Calculated properties

compound  symmetry  case  method  remark  result
NiBi3  Pnma  -  r2SCAN  -  atomic volume 27.5 Å³/atom
Cu8Se  I4/mmm  (100) surface, 7.8 Å film  PBEsol  -  surface energy γ 1.29 J/m2
(110) tetragonal CuBO₂ surface  I4̄2d, #122  6.1 Å slab  LDA  -  electron affinity 3.89 eV
monoclinic SnPbS₂  P2₁/c, #14  two-dimensional structure, 3L  r2SCAN+rVV10  -  average nearest-neighbor distance 2.628 Å; thickness between the outermost atoms 14.42 Å; average interlayer distance d 5.736 Å
(001) orthorhombic Bi₂Sn₂Ca surface  Cmcm, #63  9.2 Å slab  HSE06  doubtful: it includes the strain energy of another functional's geometry  surface energy γ 0.43 J/m2
hexagonal AgScGe  P6̄m2, #187  -  PET-OMAD-S (machine-learned potential)  -  Hill-averaged shear modulus GH 49.11 GPa; VRH Young's modulus 125.7 GPa; stiffness matrix element C11 181.3 GPa; stiffness matrix element C12 89.10 GPa; stiffness matrix element C13 57.83 GPa; stiffness matrix element C33 116.0 GPa
(100) tetragonal MnSr₂O₃Cl surface  P4/nmm, #129  3.9 Å slab  r2SCAN+rVV10  -  magnetic moment per atom 0.57 μB/atom
hexagonal LuSeH  P6̄m2, #187  -  r2SCAN  -  atomic volume 15.5 Å³/atom
monoclinic V₂WNbO₈  Cm, #8  N_O (site 4 of 8), 1/24 substitution  r2SCAN+rVV10  doubtful: it includes the strain energy of another functional's geometry  substitution energy E_sub 2.81 eV
orthorhombic Al₈Ru₃CoTa₂Ti₂  Fmm2, #42  -  r2SCAN  -  density 6.970 g/cm³; average nearest-neighbor distance 2.642 Å; unit-cell parameter a 7.998 Å; length of lattice vector b 8.030 Å; c 15.37 Å; mean bond length at the Co site for 12-fold coordination 2.668 Å
tetragonal Mg₂Ca₆Sr  P4/mmm, #123  -  r2SCAN  -  unit-cell parameter a 5.289 Å; c 13.21 Å
FeSb₂O₆  -  (100) slab, approximately 9 Å thick, with Se on the outermost O sites  LDA  -  electron affinity 5.44 eV
monoclinic Zr₄Sr₃BaO₁₂  Pm, #6  Nb_Zr (site 1 of 2), 1/8 substitution  HSE06  doubtful: it includes the strain energy of another functional's geometry  substitution energy E_sub 3.31 eV
In6PAs3Sb2  P-4m2  Cd substituting for In (next to 4 As), 1 in 12  r2SCAN  -  unit-cell parameter a 4.382 Å; c 18.79 Å; mean distance between the dopant and its 4 nearest neighbours 2.655 Å; relative change in volume per atom -0.326 %
tetragonal Pd₉NbTi₂  P4/mmm, #123  neutral V_Pd (site 4 of 4), 48 atoms per supercell  MS-B86bl  -  N(E) within ~0.4 eV of EF 0.937 states/eV per atom
Zr4Ti4CuAg3  I4mm  -  EAM (force field)  doubtful: it relaxed to a cell whose proportions differ from the given one's by over 8%  Hill-averaged shear modulus GH 27.49 GPa; VRH Young's modulus 76.48 GPa; max. Γ phonon freq. (computed cell) 268.0 1/cm; Poisson's ratio (Hill) 0.391; longitudinal sound speed in the polycrystalline material 4.701 km/s; speed of sound (shear waves, polycrystal) 1.989 km/s
BaLaO  P4/nmm  C substituting for O, 1 in 8  r2SCAN  -  unit-cell parameter a 4.255 Å; c 13.71 Å; mean distance between the dopant and its 4 nearest neighbours 2.373 Å; relative change in volume per atom 2.482 %
(010) monoclinic GaZnAgS₃ surface  Cm, #8  7.6 Å slab  HSE06  -  calculated band gap 3.06 eV
cubic ThMg₂  Fd3̄m, #227  -  PBEsol  -  N(E) within ~0.4 eV of EF 0.988 states/eV per atom
(111) cubic Fe surface  Fm3̄m, #225  5.9 Å slab  r2SCAN  -  N(E) within ~0.2 eV of EF 1.153 states/eV per atom; spin polarization near the Fermi level -72.38 %
tetragonal AlZn₄Cu₃Y₂  P4̄m2, #115  Si_Al, 1/4 substitution  PBEsol  -  N(E) within ~0.4 eV of EF 0.521 states/eV per atom
RbScTl2I6  R3  Pb substituting for Tl (site 1 of 2), 1 in 6  MS0  doubtful  net spin magnetic moment per cell 1.004 μ_B
tetragonal CuNb₂  I4/mcm, #140  -  r2SCAN+SOC  -  atomic volume 16.0 Å³/atom
tetragonal InNi₃  I4/mmm, #139  -  HSE06  -  ⟨vF⟩ 4.738 10⁵ m/s
tetragonal Mg₆SrGe₂  P4/mmm, #123  -  PBEsol+D3(BJ)  -  N(E) within ~0.4 eV of EF 0.354 states/eV per atom
tetragonal CuPtTi₂  P4/mmm, #123  -  PBEsol  -  N(E) within ~0.4 eV of EF 1.055 states/eV per atom
tetragonal SrRbSb  P4/nmm, #129  -  PBEsol  -  Hill-averaged shear modulus GH 7.20 GPa; VRH Young's modulus 18.84 GPa; stiffness matrix element C11 30.99 GPa; stiffness matrix element C12 3.64 GPa; stiffness matrix element C13 12.78 GPa
Pb6S5Te  P2/m  Sb substituting for Te, 1 in 4  WC  -  calculated ε(lowest unoccupied) − ε(highest occupied) 0.000 eV
tetragonal KRbBrI  P4/mmm, #123  neutral V_Rb, 32 atoms per supercell  PBEsol  doubtful: the moment doesn't fit the electron count, so bands are partly filled on this k-mesh  net spin magnetic moment per cell 0.725 μ_B; maximum local spin moment 0.086 μ_B
(001) cubic Nb₄GeSe₈ surface  F4̄3m, #216  10.4 Å slab  r2SCAN  -  electron affinity 4.58 eV
trigonal Cu₆CaSb₄  P3, #143  neutral V_Sb (9-fold site), 33 atoms per supercell  HSE06  -  N(E) within ~0.4 eV of EF 0.300 states/eV per atom
NiCuSb2  P-3m1  (10-10) surface, 7.0 Å film  PBEsol  -  surface energy γ 0.85 J/m2